Calculated properties

With HSE06, we obtain for PtSe5SF2 (space group P1, no. 1) (lattice fixed to that of NiSe5SF2) a calculated electronic band gap of 1.8 eV.